First-principles data

CCSD(T)//PBE0-D3(BJ) gives the gas-phase reaction AsH2(SMe) → AsH2 + SMe (remark: not checked against measurements) a bond-breaking enthalpy at 298 K of 236.3 kJ/mol.

r2SCAN meta-GGA predicts that charge-compensated La-doped tetragonal ZrO2 (P42/nmc) with La on 6.25% of cation sites and vacancies on 1.56% of O sites (zero pressure, one Zr30La2O63 SQS) (remark: not checked against measurements) has a mean optical dielectric constant of 5.01.

HSE06 on r2SCAN geometries predicts that a Ga atom (bonded to 4 O; 3.57 Å from the defect) at an O vacancy (charge 0; the missing O was bonded to 3 Ga; nearest metals Ga at 1.4 Å, Ga at 1.6 Å, Ga at 2.3 Å, Ga at 3.4 Å and Zn at 3.4 Å) in amorphous Ga-Zn mixed oxide with a molar Ga-to-Zn ratio of 2:1 (remark: such values missed their lab check; a learned potential made the glass) has a ⁷¹Ga QCC (C_Q) of -10.8 MHz.

HSE06 ΔSCF on r2SCAN+rVV10 geometries predicts that a C atom (bonded to O and Co, and to O of the surface) of intact adsorbed CoCp(CO)2 on hydroxylated monoclinic HfO2(-111), with 2.3 terminal OH and 2.3 bridging OH per nm² (coverage 0.76 per nm²) (remark: not checked against measurements; a bond of the surface opens; less sure, as electrons probably drifted into a level that the hole pulls down) has a core-level C 1s binding-energy shift (relative to C bonded to O and Co in gaseous CoCp(CO)2) of -0.60 eV.

optB88-vdW//rev-vdW-DF2 predicts that SiHCl2 adsorbed on Mo(111) (remark: the same calculation in rev-vdW-DF2 missed its lab check; some starts fell apart, so it may be short-lived) has a ΔEf (vs. HCl(g), SiH4(g), H2(g)) of -3.91 eV.

HSE06 hybrid DFT gives an adatom of Ti on free-standing monolayer GaS (remark: such sites, shapes and spins missed their lab check) a Bader net charge on titanium in charge state -2 of 1.45 e.

LAK on r2SCAN geometries predicts that an O atom (bonded to 2 In, 1 Ga and 1 Zn; 2.92 Å from the defect) at interstitial H (charge -1; as a hydroxyl; nearest metals Zn at 2.4 Å, Zn at 2.5 Å, In at 2.6 Å, Zn at 3.0 Å and Ga at 3.4 Å) in amorphous InGaZnO4 (remark: such values missed their lab check; a learned potential made the glass; metals trap two of the electrons, and in HSE06 such forms are almost never as stable as charge +1; the sign means little, as η is near 1) has a nuclear quadrupole coupling constant C_Q of ¹⁷O of -2.57 MHz.

harmonic transition-state theory on RPBE//rev-vdW-DF2 predicts that TiI4(a) → TiI3(a) + I(a) on the Al-terminated (110) face of Al3Ti has a log10 of the forward rate constant in s⁻¹ at 200 °C of 12.1, a log10 of the forward rate constant in s⁻¹ at 300 °C of 12.1, a log10 of the forward rate constant in s⁻¹ at 400 °C of 12.2, a log10 of the reverse reaction rate per site in s⁻¹ at unit coverages and 300 °C of 9.6 and a log10 of the reaction probability per gas-surface collision at 300 °C of 0.0.

r2SCAN-D4//PBE0-D3(BJ) predicts that the gas-phase reaction SeF2 + H2O → SeF(OH) + HF (remark: not checked against measurements; the barrier from the reactants' complex may be much higher) has a Δ‡H (one step, 298 K, from separated reactants) of 82.1 kJ/mol.

r2SCAN+rVV10 predicts that the reaction Hf(MeCp)2Me2 → C14H19Hf* + H* (by C-H scission; Hf(MeCp)2Me2 = dimethylbis(methylcyclopentadienyl)hafnium) on clean platinum (111) surface (supercell area of 1.07 nm²) (remark: its electronic state is in doubt) has a dTS(C–H) of the bond cleaved in the reaction of 1.46 Å and a minimum possible magnitude of the transition state's imaginary frequency of 960 cm-1.

r2SCAN+rVV10 gives the reaction MoO2Cl2 → MoO2Cl* + Cl* at a full inhibitor layer of benzotriazole (bound by benzotriazole → C6H4N3* + ½ H2; 5.0 per nm²) on clean TiN (100) facet (supercell area of 1.78 nm²) (remark: its electronic state is in doubt) a net Bader charge of the reacting Ti atom at the TS of 1.92 e, a net Bader charge of the reacting Mo atom at the TS of 2.27 e and a net Bader charge of the reacting Cl atom at the TS of -0.72 e.

rev-vdW-DF2 gives SiHBr2(ads) → SiBr2(ads) + H(ads) on TiSi(210) (Si termination, b < c < a setting) (remark: not checked against measurements) a reaction energy relative to isolated adsorbed species, without coadsorbate interactions of 0.06 eV.